compound & space group & system & functional & result \\
\hline
tetragonal Sn$_{2}$Mg$_{2}$Sr & P4/nmm & neutral point defect V$_{Mg}$ (4-fold site), 30-atom supercell & HSE06 & D(E) averaged from about 0.4 eV below to about 0.4 eV above E$_{F}$ 0.264 states/eV per atom \\
monoclinic Mo$_{4}$TaSi$_{3}$ & C2/c & neutral point defect V$_{Mo}$, 32-atom supercell & HSE06 & D(E) averaged from about 0.4 eV below to about 0.4 eV above E$_{F}$ 0.476 states/eV per atom \\
IrRh3 & Pmmm & neutral Rh-on-Ir antisite, 32-atom cell & PBEsol & D(E) averaged from about 0.4 eV below to about 0.4 eV above E$_{F}$ 1.228 states/eV per atom \\
tetragonal Al$_{2}$AuCo$_{2}$IrMn$_{2}$ & P$\bar{4}$m2 & - & PBEsol & D(E) averaged from about 0.4 eV below to about 0.4 eV above E$_{F}$ 0.475 states/eV per atom; spin polarization near E$_{F}$ 24.77 %; largest single-site spin moment (m$_{max}$) 3.260 μB \\
Ni2In3 & P-3m1 & Ir substituting for In (6-fold site), 1 in 18 & LDA (VWN) & D(E) averaged from about 0.4 eV below to about 0.4 eV above E$_{F}$ 0.496 states/eV per atom \\
Ca4GaP & P4/mmm & Al substituting for Ga, 25% Al & HSE12 & D(E) averaged from about 0.4 eV below to about 0.4 eV above E$_{F}$ 0.235 states/eV per atom \\
trigonal Pd$_{2}$Te$_{3}$ & P$\bar{3}$m1 & neutral point defect Te$_{i}$, 30-atom supercell & vdW-DF-C09 & D(E) averaged from about 0.4 eV below to about 0.4 eV above E$_{F}$ 0.531 states/eV per atom \\
orthorhombic NiCo$_{8}$Fe$_{2}$Mn & Cmm2 & - & HSE06 & D(E) averaged from about 0.4 eV below to about 0.4 eV above E$_{F}$ 0.354 states/eV per atom; spin polarization near E$_{F}$ -45.84 %; largest single-site spin moment (m$_{max}$) 3.651 μB \\
Ta12MoW5 & Cm & middle pair & PBEsol & D(E) averaged from about 0.4 eV below to about 0.4 eV above E$_{F}$ 0.909 states/eV per atom; binding energy E$_{b}$ of the defect pair (negative for attraction) -0.004 eV \\
trigonal Pd$_{2}$P & P31m & neutral point defect V$_{P}$ (site 2 of 2), 27-atom supercell & LDA & D(E) averaged from about 0.4 eV below to about 0.4 eV above E$_{F}$ 0.354 states/eV per atom \\
tetragonal Cr$_{4}$Mo$_{5}$ & I4/mmm & point defect W$_{Mo}$ (14-fold site), dopant: W, 20% & r²SCAN-L & D(E) averaged from about 0.4 eV below to about 0.4 eV above E$_{F}$ 0.761 states/eV per atom \\
tetragonal AgPd$_{3}$Ca$_{2}$As$_{4}$ & P$\bar{4}$m2 & - & r²SCAN+D3(BJ)-ATM+SOC & D(E) averaged from about 0.4 eV below to about 0.4 eV above E$_{F}$ 0.342 states/eV per atom \\
rhombohedral Sn$_{3}$Au$_{2}$Pt & R$\bar{3}$c & point defect In$_{Sn}$, 1/12 substitution & HSE03 & D(E) averaged from about 0.4 eV below to about 0.4 eV above E$_{F}$ 0.320 states/eV per atom \\
tetragonal Sn$_{2}$AuPd$_{9}$ & P4/mmm & - & r2SCAN & D(E) averaged from about 0.4 eV below to about 0.4 eV above E$_{F}$ 0.730 states/eV per atom \\
Ti2Ir6B & Fm-3m & - & OFR2 & D(E) averaged from about 0.4 eV below to about 0.4 eV above E$_{F}$ 0.388 states/eV per atom \\
rhombohedral RhCoCa$_{3}$O$_{6}$ & R$\bar{3}$c & neutral point defect Ca$_{Co}$, 44-atom supercell & SCAN+rVV10 & D(E) averaged from about 0.4 eV below to about 0.4 eV above E$_{F}$ 0.367 states/eV per atom; spin polarization near E$_{F}$ -68.90 %; net magnetic moment of the simulation cell (spin only) 13 μB; largest single-site spin moment (m$_{max}$) 2.877 μB \\